[r2SCAN] amorphous In-Ga mixed oxide with a molar In-to-Ga ratio of 2:1, O atom (neighbours Ga at 1.87 Å (which has 5 O), Ga at 1.99 Å (5 O), In at 2.08 Å (6 O); 2.54 Å from the defect) at interstitial H (charge -1; as H on metal; nearest metals In at 1.9 Å, In at 1.9 Å, Ga at 2.5 Å, Ga at 2.6 Å and In at 3.2 Å) (remark: such values missed their lab check; a learned potential made the glass; usually not the lowest form at this charge; includes a lasting rearrangement of the glass): ¹⁷O quadrupolar coupling constant C_Q = 5.04 MHz, asymmetry parameter η of the electric field gradient tensor = 0.52
[r2SCAN-D4/SMD//B3LYP-D4 with no outer waters] aqueous conversion of [Mg(NH2OH)(H2O)5]²⁺ (octahedral, singlet, ligand bound by 1 O on N, protonated at amine N) to [Mg(NH2OH)(H2O)5]²⁺ (octahedral, singlet, ligand bound by 1 amine N, protonated at O on N), ligand, in any protonation state: hydroxylamine (remark: not checked against measurements): standard Gibbs energy difference (products − reactants) at 25 °C = -0.3 kJ mol⁻¹
[r2SCAN+rVV10] bond-switching model of amorphous SiO2 at normal density, one H2O molecule, one amorphous cell, at its Si8O8 ring bottleneck, nearest atom 2.4 Å from the center in the gas-free matrix, minimum penetrant–matrix distance H–O 1.85 Å (remark: the glass is a bond-switching model): hop length d over the migration barrier = 4.0 Å, largest shift in position of a glass atom from before to after the hop = 0.3 Å, single-hop migration barrier from the shallower site (coarser settings) = 0.23 eV, single-hop migration barrier from the deeper site (coarser settings) = 0.33 eV
[transition-state theory on r2SCAN+rVV10 with PBEsol's prefactor] Ir/Ru(10-10) (single adatom) (remark: this method missed its lab check on barriers; the slab's magnetism may be an artefact; the prefactor is assumed, and may be tenfold off): exchange frequency per pathway with a surface atom at 25 °C = 1e-17 s⁻¹, exchange frequency per pathway with a surface atom at 100 °C = 1.1e-11 s⁻¹, exchange frequency per pathway with a surface atom at 250 °C = 7.6e-05 s⁻¹, exchange frequency per pathway with a surface atom at 400 °C = 0.48 s⁻¹
[r2SCAN+rVV10 on rescaled rev-vdW-DF2 geometries] single Zn dopant replacing a host atom 4.0 Å under the Rh(110) surface (remark: the same calculation in rev-vdW-DF2 missed its lab check on pure metals; run without spin, though it may be magnetic): ΔE_sub (Zn from Zn(s), Rh to Rh(s)) = -0.64 eV, solute segregation energy (zero at the corresponding site 5.2 Å deep, negative where this site is more stable) = -0.02 eV
[ωB97M-V//PBE0-D3(BJ)] the gas-phase reaction TiCp2Me2 + HF → TiCp2MeF + CH4 (remark: not checked against measurements; the barrier from the reactants' complex may be much higher): one-step barrier height in enthalpy at 298 K with respect to the free reactants = 32.7 kJ mol⁻¹, Gibbs free energy of activation at 298 K and 1 bar (one step, relative to separated reactants) = 76 kJ mol⁻¹, Gibbs free energy of activation at 500 K and 1 bar (one step, relative to separated reactants) = 106 kJ mol⁻¹, Gibbs free energy of activation at 700 K and 1 bar (one step, relative to separated reactants) = 137 kJ mol⁻¹
[B2GP-PLYP-D3(BJ)//ωB97X-D3(BJ)] dissociative electron attachment to gas-phase WOBr yielding O⁻ and WBr (remark: not checked against measurements): thermochemical reaction threshold ΔE(0 K) = 6.38 eV
[RPBE//rev-vdW-DF2] reaction AlI* → Al* + I* on Al/Ni-terminated NiAl(110) precovered with 10.7 O per nm², in-plane cell area 0.94 nm² (remark: this method puts whole depositions too far uphill; the surface itself rearranges): ΔEr (each adsorbed species calculated separately) = 1.48 eV
[r2SCAN+rVV10] AlN with dual cation substitution by Zn (4.17%) and Ti (4.17%) in the layered-hexagonal (h-BN-type) phase, layers held planar, unstressed, disorder represented by a single Al44Zn2Ti2N48 quasirandom cell: Al effective coordination number = 4.7, mean bond length around Al = 1.946 Å, Zn effective coordination number = 4.7, mean bond length around Zn = 2.061 Å, Ti effective coordination number = 4.8, mean bond length around Ti = 1.978 Å
[optB88-vdW//rev-vdW-DF2] O adsorbed on the Ir(111) surface with 1.9 preadsorbed EtCp ligands per nm², in-plane cell area 1.61 nm² (remark: the same calculation in rev-vdW-DF2 missed its lab check on clean surfaces): formation energy relative to H2O(g) and H2(g) = 0.36 eV
[r2SCAN+rVV10] hydrogen-covered Si(001)-(2×1) surface, apart from the reaction site, with one gallium atom in the nearest equivalent top-layer site that has no bond to the reaction site, reaction Cl* + H* → HCl(g) (recombinative desorption) at the two atoms of one dimer (Si-Cl and Si-H), no H on Ga, 2.36 nm² surface cell: zero-point vibrational contribution to the energy of reaction to the separated products = -0.08 eV
[optB88-vdW//rev-vdW-DF2] scission of surface-bound Rh(C2H4)(CO)2 into surface-bound Rh(CO)2 and C2H4 on the Al/Rh termination of RhAl(110) (remark: the same calculation in rev-vdW-DF2 missed its lab check): forward activation barrier from the adsorbed reactant = 0.58 eV